Calculated properties

crystal, symmetry, method, volume [Å³/atom]
Pb2SnS2Se, I4mm, DFT (PBEsol), 26.0